Simulation summary

| Formula | Case | Theory | Remark | Desorption energy of the gas-phase product [eV] |
|---|---|---|---|---|
| β-Si3N4(0001) with 6.0 Si-H and 6.0 NH per nm² | etch step (*N)2(*NH)SiH + HF(g) + HF(g) → (*N)(*NH)SiHF + *NH + HF(g) (HF breaking the Si-N back bond (to *N), with a second HF as the proton's relay), 1.50 nm² cell | HSE06-D3(BJ)//r2SCAN+rVV10 with a CCSD(T) cluster correction | not checked against measurements; a better way to the gas may need less | 0.33 |